compound	system	theory	remark	¹⁷O quadrupolar coupling constant C_Q [MHz]
amorphous InGaZnO4 of low density (4.75 g/cm³)	O atom (bonded to 1 In, 1 Ga and 1 Zn; 3.37 Å from the defect) at interstitial H (charge +1; as a hydroxyl; nearest metals Ga at 2.4 Å, In at 2.6 Å, Zn at 2.8 Å, Ga at 3.2 Å and Zn at 3.3 Å)	LAK on r2SCAN geometries	such values missed their lab check; a learned potential made the glass	3.44